{"compound": "orthorhombic Sn4SrBa3O12", "space_group": "No. 47", "method": "r²SCAN", "elastic stiffness constant C11 [GPa]": 290, "elastic stiffness constant C12 [GPa]": 93.3, "elastic stiffness constant C13 [GPa]": 93.5, "elastic stiffness constant C22 [GPa]": 297, "elastic stiffness constant C23 [GPa]": 93.6, "elastic stiffness constant C33 [GPa]": 296}